DFT (PBEsol) predicts that monoclinic TaNbB<sub>2</sub> (P2<sub>1</sub>/m, monoclinic) (P21/m-ordered, unlike-pair fraction 40%) has a density of 11.01 g/cm³ and a mean distance to the nearest neighbour of 2.135 Å.

DFT (PBEsol) gives trigonal In<sub>2</sub>AlN<sub>3</sub> (P3m1, trigonal) a density of 5.997 g/cm³, a mean distance to the nearest neighbour of 2.026 Å, a lattice constant a of 3.393 Å, a lattice constant c of 16.59 Å and a mean distance from the In site to its 4 nearest neighbours of 2.125 Å.

DFT (PBE) gives monoclinic zirconium silicate (C2, monoclinic) a density of 2.477 g/cm³, a mean distance to the nearest neighbour of 1.765 Å, a lattice constant a of 9.233 Å, a lattice constant b of 5.368 Å, a lattice constant c of 9.922 Å and a β of the conventional cell of 92.06 °. In experiments on ZrSiO4 (zircon, I41/amd), the density is 4.7 g/cm³ (mineral).

DFT (r2SCAN) gives orthorhombic WAl (Cmmm, orthorhombic) a density of 11.52 g/cm³, a mean distance to the nearest neighbour of 2.687 Å, a lattice constant a of 3.263 Å, a lattice constant b of 4.361 Å, a lattice constant c of 4.269 Å and a mean distance from the W site to its 12 nearest neighbours of 2.821 Å.

DFT (PBEsol) gives selenospinel CuRh<sub>2</sub>Se<sub>4</sub> (-0.5% (110) biaxial strain) a density of 7.293 g/cm³, a mean distance to the nearest neighbour of 2.399 Å, a shortest distance from Rh to its first shell of neighbours of 2.462 Å, a longest distance from Rh to its first shell of neighbours of 2.465 Å and a strain normal to the (110) plane of 0.673 %.

DFT (r2SCAN) gives orthorhombic Ta<sub>2</sub>S<sub>5</sub> (Cmmm, orthorhombic) a density of 5.036 g/cm³, a mean distance to the nearest neighbour of 2.382 Å, a lattice constant a of 4.884 Å, a lattice constant b of 14.87 Å, a lattice constant c of 4.741 Å and a mean distance from the S site to its first shell of neighbours of 2.421 Å.

DFT (r2SCAN) gives monoclinic VNbSi<sub>4</sub> (C2/m, monoclinic) a density of 5.195 g/cm³, a mean distance to the nearest neighbour of 2.580 Å, a lattice constant a of 8.593 Å, a lattice constant b of 3.207 Å, a lattice constant c of 6.398 Å and a β of the conventional cell of 111.7 °.

DFT (PBE) gives monoclinic ZrSi<sub>3</sub>O<sub>8</sub> (Cm, monoclinic) a density of 3.943 g/cm³, a mean distance to the nearest neighbour of 1.744 Å, a lattice constant a of 11.63 Å, a lattice constant b of 3.620 Å, a lattice constant c of 6.298 Å and a β of the conventional cell of 105.3 °.